Within DFT (r2SCAN), C on Si's site next to Pt on Si's site in diamond cubic Si (Fd-3m) (charge -1, Cs but nearly C3v symmetry) is found to have a mean C–Si distance over 3 neighbors of the defect C atom in a 64-site cell with one k-point of 1.939 Å and a net spin magnetic moment of 1 μB.